Calculated properties

formula; case; method; remark; energy of formation from the perovskites, 0.75 SrTiO3 + 0.25 LaGaO3 [meV per formula unit]
perovskite-phase SrTiO3 with La occupying 2 of the Sr sites and Ga occupying 2 of the Ti sites in 8 formula units; single SQS, relaxed to zero stress; DFT-LDA; not checked against measurements; -0.1